Computed values

cubic chromium oxide Cr2O3 (Ia-3) by r2SCAN+U, averaged at 300 K => mean hole effective mass mh* 6.20 m_e